Calculated properties

formula, space group, system, method, "relative coherence contribution to the lattice thermal conductivity at room temperature (BTE, machine-learned potential) [%]", "relative contribution of four-phonon processes to the scattering of heat-carrying modes at room temperature, from the Boltzmann transport equation with a machine-learned potential [%]", "Λ50 at room temperature (phonon BTE, MLIP) [nm]", "κ_lat (a axis, 300 K, MLIP-BTE) [W/(m·K)]", MLIP-based phonon thermal conductivity in the b direction at room temperature from Boltzmann transport theory [W/(m·K)], phonon thermal conductivity along the c axis at room temperature from the BTE with an ML potential [W/(m·K)]
trigonal HfSi2As2S2, P-3m1, temperature: 300, "Boltzmann equation in PET-MAD, on a structure that the potential relaxed and DFT didn't", 0.32, 10.5, 104.9, 37.18, 37.18, 0.64